The (10-10) surface of Cd (P63/mmc) (15.4 Å slab, relaxed in the 1×1 cell, cut between atomic planes 1.71 Å apart, for the Cd atom 0.40 Å below the outermost atom) was studied in r²SCAN (remark: may depend on the slab's thickness), where its out-of-plane displacement Δz from the bulk site (positive outward) equals 0.46 Å, its in-plane displacement from the bulk position equals 0.00 Å, its Bader charge equals 0.01 e and its nearest-neighbour Cd-Cd distance equals 2.96 Å.
A Ga atom (bonded to 4 O; 3.19 Å from the defect) at an O vacancy (charge +2; the missing O was bonded to 4 Ga; nearest metals Ga at 2.1 Å, Ga at 2.3 Å, Ga at 2.4 Å, Ga at 2.7 Å and Ga at 3.1 Å) in amorphous InGaO_x (In/Ga = 1/5) was studied in HSE06 on r2SCAN geometries (remark: such values missed their lab check; a learned potential made the glass; includes a lasting rearrangement of the glass; the sign means little, as η is near 1), where its C_Q (e²qQ/h) of ⁷¹Ga equals 21.0 MHz.
A Ni interstitial (Niᵢ) in alpha-quartz GeO₂ was studied in HSE06 (remark: a lower state may be missing; less sure for a partly filled d or f shell; the host's gap may be too narrow; this method missed its lab check), where its ε(+2/+1) − E_v equals 3.07 eV, its E_c − ε(+2/+1) equals 2.52 eV, its ε(+1/0) − E_v equals 5.22 eV and its E_c − ε(+1/0) equals 0.36 eV.
substitutional C on an Si site at the coincidence interface between tetragonal MoSi₂(110) and O-terminated α-quartz SiO₂(0001) (most energetically favourable site, 1 impurity atom per 1.59 nm², cell matching 9:7, misorientation 19°, strain on SiO₂ 4.4%/4%) was studied in r²SCAN (remark: an idealized interface, with no sites tried inside the SiO2; the partner has distorted), where its r_min(C–Mo) measured from the solute equals 1.91 Å, its Bader charge of solute C equals -1.19 e and its volume of the Voronoi polyhedron around the C solute equals 16.0 Å³.
A Se-vacancy complex (SeC–VC) in diamond (C) (most stable configuration on the diffusion path) was studied in DD-r2SCAN (remark: depends on the cell's size; a rival form or path lies close; the same calculation in r2SCAN missed its lab check), where its relaxation volume ΔV_rel of the 0 charge state equals 4.8 Å³.
An In atom (neighbours O at 2.10, 2.11, 2.13, 2.21 and 2.29 Å; nearest metal Zn at 3.19 Å; 4.59 Å from the defect) at an O vacancy holding one H (charge 0; as H on metal; the missing O was bonded to 1 Ga and 3 Zn; nearest metals Zn at 1.5 Å, Zn at 1.9 Å, Zn at 2.3 Å, Ga at 2.5 Å and In at 3.6 Å) in amorphous InGaZnO_x (In/Ga/Zn molar ratio 1/3/6) was studied in HSE06 on r2SCAN geometries (remark: a learned potential made the glass; it may ionize in a larger cell; this form is never the stable one in HSE06), where its s-projected atomic spin population (PAW sphere) equals 0.006 electrons, its on-site p spin magnetisation within the PAW radius equals 0.004 electrons and its d-projected spin population within the atomic PAW sphere equals 0.001 electrons.
Within rev-vdW-DF2, Rh(100): cyclo[C(CH₂)CHCHCHCH]* → cyclo[C(CH)CHCHCHCH]* + H* is found to have a d(C–H) at the transition state for the bond being cleaved of 1.64 Å, an absolute value of the transition-state imaginary frequency, frozen slab of 819 cm^-1, a net adsorbate charge at the transition state from Bader analysis of -0.36 e and a zero-point energy contribution to the forward activation barrier of -0.19 eV.
The etch step (*N)2(*NH)SiF + HCl(g) → (*N)2SiClF···*NH2 (HCl adding across the Si-N back bond (to *NH)) on non-crystalline Si₃N₄ with surface concentrations [NH₂] = 4.3 nm⁻² and [NH] = 4.3 nm⁻² (Si site, starting neighbours F 1.61 Å, N 1.70 Å, N 1.78 Å, N 1.82 Å, 1.16 nm² surface cell) was studied in r2SCAN+rVV10 (remark: one patch of a glass that a learned potential made; one site of one small amorphous model; other bonds change too; the surface is metastable, as it has a lower form), where its transition-state ZPVE relative to that of the separated reactants equals 0.17 eV.